DFT results

Q: What does DFT-PBEsol give for monoclinic Mo₅TaN₆ (No. 12) (under uniaxial strain of -2.4% in the [010] direction)?
A: The longest N–X distance (X = first-shell neighbor) is 2.209 angstrom and the ⟨ε⊥⟩ is 0.607 %.

Q: What does DFT-PBE give for orthorhombic ordered Sc₀.₅In₀.₂₅Al₀.₂₅N (No. 47) ((001) plane strained biaxially by -0.75%)?
A: The longest N–X distance (X = first-shell neighbor) is 2.365 angstrom and the lattice strain Δd/d0 of the (001) planes is 0.362 %.

Q: What does DFT-PBE give for monoclinic ZrGeSi₄N₈ (No. 6) ((001) plane strained biaxially by -3.6%)?
A: The longest N–X distance (X = first-shell neighbor) is 1.870 angstrom and the lattice strain Δd/d0 of the (001) planes is 2.600 %.

Task: estimate the DFT-PBE result for β-TaNO (P21/c) (-2.4% uniaxial strain along [001]).
Answer: longest N–X distance (X = first-shell neighbor) 2.157 angstrom and ⟨ε⊥⟩ 0.570 %